Within r²SCAN, HfNiPd₆ [P4/mmm, tetragonal] is found to have a largest spin magnetic moment in an atom-centered sphere of 1.28 μB. CsLiCoSe₂ [I4̄m2, tetragonal] was studied in r2SCAN+rVV10, where its largest spin magnetic moment in an atom-centered sphere equals 2.33 μB. Within r²SCAN, Zr₃Co₃Si [C2/m, monoclinic] is found to have a largest spin magnetic moment in an atom-centered sphere of 1.35 μB. Within r2SCAN+rVV10, K2OsBr6 [I4/mmm] is found to have a largest spin magnetic moment in an atom-centered sphere of 1.23 μB. Li2AgPtCl8 [P-1] was studied in r²SCAN, where its largest spin magnetic moment in an atom-centered sphere equals 0.27 μB. Within r2SCAN+U, ZnFeSnO₄ [P4₁22, tetragonal] is found to have a largest spin magnetic moment in an atom-centered sphere of 3.46 μB and an E(best non-AM order) − E(best AM order) of -1.5 meV per magnetic atom. Within r²SCAN, Ti₂FeNiIr₂Al₂ [P4̄m2, tetragonal] is found to have a largest spin magnetic moment in an atom-centered sphere of 1.45 μB. BiPdTeO₆ [P3̄1c, trigonal] was studied in r²SCAN, where its largest spin magnetic moment in an atom-centered sphere equals 0.56 μB.